DFT results

rhombohedral FrRhF6 (space group R-3) / rev-vdW-DF2 / N(E) within ~0.2 eV of EF 0.926 states/eV per atom / spin polarisation in the vicinity of the Fermi level -99.99 % / largest atomic spin magnetic moment 1.168 μB
tetragonal OsSi2 (space group P4/mmm) / LDA / N(E) within ~0.2 eV of EF 0.212 states/eV per atom / Hill-averaged shear modulus GH 102.1 GPa / polycrystalline Young's modulus (Hill) 263.4 GPa / single-crystal elastic constant C11 396.6 GPa / single-crystal elastic constant C12 97.67 GPa / single-crystal elastic constant C13 108.3 GPa
tetragonal MgWPt2 (space group P4/mmm) / SCAN+rVV10 / N(E) within ~0.2 eV of EF 0.404 states/eV per atom
orthorhombic Ir3Ga (space group Cmmm) / HSE06 / N(E) within ~0.2 eV of EF 0.427 states/eV per atom / avg. Fermi velocity vF 7.177 10⁵ m/s
hexagonal YAl2 (space group P6/mmm) / WC (remark: doubtful) / N(E) within ~0.2 eV of EF 0.376 states/eV per atom
orthorhombic ZnBiCl (space group Cmcm) / rVV10 / N(E) within ~0.2 eV of EF 0.039 states/eV per atom
SnSeTe (space group P63mc) / r2SCAN / N(E) within ~0.2 eV of EF 0.225 states/eV per atom
rhombohedral NiCo3GeSi3 (space group R3) / N12 / N(E) within ~0.2 eV of EF 0.393 states/eV per atom
rhombohedral WB2 (space group R-3m) / r2SCAN / N(E) within ~0.2 eV of EF 0.285 states/eV per atom
SrPd2SiAs (space group I4mm), on the lattice of SrPd2SiP / r2SCAN / N(E) within ~0.2 eV of EF 0.403 states/eV per atom
trigonal AgZn2 (space group P-3m1) / r2SCAN / N(E) within ~0.2 eV of EF 0.241 states/eV per atom / avg. Fermi velocity vF 12.65 10⁵ m/s
MgCoNi2C (space group P4/mmm) / PBEsol / N(E) within ~0.2 eV of EF 0.691 states/eV per atom / Hill-averaged shear modulus GH 91.63 GPa / polycrystalline Young's modulus (Hill) 238.8 GPa / single-crystal elastic constant C11 358.9 GPa / single-crystal elastic constant C12 120.1 GPa / single-crystal elastic constant C13 107.6 GPa
tetragonal CaAg3Ge (space group P4mm), at the lattice parameters of CaPd3Ge / r2SCAN / N(E) within ~0.2 eV of EF 0.427 states/eV per atom / isotropically averaged Drude plasma energy 5.586 eV / Drude plasma frequency for light polarized in the basal plane 5.524 eV / Drude plasma energy ħω_p along the c axis 5.709 eV / (ρλ)_avg over directions 12.34 10⁻¹⁶ Ω m² / bulk resistivity × MFP, basal plane 12.63 10⁻¹⁶ Ω m²
Y2CoNiB2N2 (space group P-4m2) / WC / N(E) within ~0.2 eV of EF 0.354 states/eV per atom
Sc3AlSi2 (space group Immm) / r2SCAN / N(E) within ~0.2 eV of EF 0.547 states/eV per atom
tetragonal Ta8Ir (space group I4/mmm) / rev-vdW-DF2 / N(E) within ~0.2 eV of EF 0.889 states/eV per atom